When orthorhombic NaLi₂S₃ [Amm2, orthorhombic] is calculated with PBE+D3(BJ) (remark: doubtful: it includes the strain energy of another functional's geometry), the energy of mixing from NaS and LiS in the P-62m structure is 42.39 meV/atom.
We ran HSE06 hybrid DFT on Na2LiS3 [Amm2] (remark: doubtful: it includes the strain energy of another functional's geometry) and found that its energy of mixing from NaS and LiS in the P-62m structure is 38.93 meV/atom.